Calculated properties

monoclinic Cs2 Nd3 Te6 Tl1 [C2/m, monoclinic] by r2SCAN+rVV10 -> shear modulus 17 GPa, Young's modulus 44 GPa
hexagonal Hf1 Ti2 [P6/mmm, hexagonal] by r2SCAN meta-GGA -> shear modulus 65 GPa, Young's modulus 161 GPa
monoclinic Ag1 Au3 Ti1 [Cm, monoclinic] by DFT-LDA -> shear modulus 54 GPa, Young's modulus 148 GPa
Na2InAlSn4 [Cc] by r2SCAN+rVV10 -> shear modulus 21 GPa, Young's modulus 54 GPa
monoclinic Ca2 Ge1 Se3 [Cm, monoclinic] by r2SCAN+rVV10 -> shear modulus 30 GPa, Young's modulus 73 GPa
trigonal Pb1 Se6 Si2 Zr1 [P312, trigonal] by r2SCAN+rVV10 -> shear modulus 13 GPa, Young's modulus 35 GPa
tetragonal Ho4 Sb3 [I4/mmm, tetragonal] by DFT (PBEsol) -> shear modulus 37 GPa, Young's modulus 93 GPa
orthorhombic Cu1 Na1 O1 [Cmme, orthorhombic] by r2SCAN meta-GGA -> shear modulus 26 GPa, Young's modulus 68 GPa
monoclinic Gd2 Ge1 O5 [P21/c, monoclinic] by r2SCAN meta-GGA -> shear modulus 48 GPa, Young's modulus 126 GPa
trigonal Hf7 Ni3 S14 [P-3, trigonal] by DFT (PBEsol) -> shear modulus 45 GPa, Young's modulus 113 GPa
tetragonal ordered BeTe0.5Se0.5 [P-4m2, tetragonal] by r2SCAN meta-GGA -> shear modulus 49 GPa, Young's modulus 118 GPa
monoclinic Cu1 O2 Rb3 [P21/c, monoclinic] by r2SCAN+U -> shear modulus 10 GPa, Young's modulus 28 GPa
cubic Ga12 K4 P10 Zn1 [I-43m, cubic] by r2SCAN meta-GGA -> shear modulus 48 GPa, Young's modulus 115 GPa
kagome-staircase Ni3V2O8 by r2SCAN+U -> shear modulus 71 GPa, Young's modulus 182 GPa
orthorhombic BaGeO3 by r2SCAN meta-GGA -> shear modulus 26 GPa, Young's modulus 68 GPa
monoclinic ordered GeSe0.8S0.2 [C2/m, monoclinic] by r2SCAN+rVV10 -> shear modulus 51 GPa, Young's modulus 122 GPa